Nb3AlC2 (P63/mmc) / r²SCAN / C_abs/V of a small sphere in water (400–700 nm) 11 μm²/μm³ / C_abs/V of a small sphere in water (700–1350 nm) 2.9 μm²/μm³
Hf2Co3Zn (R-3m) / r²SCAN / C_abs/V of a small sphere in water (400–700 nm) 13 μm²/μm³ / C_abs/V of a small sphere in water (700–1350 nm) 4.2 μm²/μm³